{"compound": "SnSi4Ge5", "space_group": "Imm2, orthorhombic", "method": "r²SCAN0", "computed band-gap energy [eV]": 1.62}
{"compound": "copper niobium oxide (CuNbO3)", "space_group": "P21/c, monoclinic", "method": "HSE06", "computed band-gap energy [eV]": 1.83, "measured": "CuNbO3 (C2/m): band gap = 2.0 eV (approximate value)"}
{"compound": "Mo", "system": "(111)-plane biaxial strain: -2.25%", "method": "HSE06", "computed band-gap energy [eV]": 0.00, "measured": "unstrained Mo (Im-3m): band gap = 0 eV (a metal, no gap)"}
{"compound": "silver gold selenide (Ag3AuSe6)", "space_group": "P-1, triclinic", "method": "HSE12", "computed band-gap energy [eV]": 0.00}
{"compound": "Li2BaSiO4", "space_group": "I-42m, tetragonal", "system": "(100)-plane biaxial strain: +2%", "method": "PBEsol+D3(BJ)", "computed band-gap energy [eV]": 4.61}
{"compound": "vanadium iron aluminum carbide (V3FeAl2C2)", "space_group": "P3m1, trigonal", "system": "(0001)-plane biaxial strain: +1%", "method": "PBEsol+DMFT", "computed band-gap energy [eV]": 0.00}
{"compound": "zirconium tin sulfide (Zr2SnS6)", "space_group": "P-3m1, trigonal", "system": "-3.6% (0001) biaxial strain, out-of-plane dimension fixed", "method": "LDA", "computed band-gap energy [eV]": 0.45}
{"compound": "Sr-Ca-Ir-Rh compound SrCaIrRh3", "space_group": "R3m, rhombohedral", "method": "LAK", "computed band-gap energy [eV]": 0.00}
{"compound": "NaInHfF6", "space_group": "P312", "method": "optB86b-vdW", "computed band-gap energy [eV]": 4.24}
{"compound": "strontium magnesium zinc fluoride (SrMgZnF6)", "space_group": "P312, trigonal", "system": "+1% (0001) biaxial strain, out-of-plane dimension fixed", "method": "AM05", "computed band-gap energy [eV]": 5.37}
{"compound": "actinium cadmium bismuth oxide (AcCd2BiO6)", "space_group": "R3, rhombohedral", "system": "(0001)-plane biaxial strain: -2.4%", "method": "MGGAC", "computed band-gap energy [eV]": 1.81}
{"compound": "NiWO4", "space_group": "P2/c", "system": "+4.5% uniaxial strain along [010]", "method": "B1WC", "computed band-gap energy [eV]": 3.01, "measured": "unstrained NiWO4 (wolframite, P2/c): band gap = 2.97 eV"}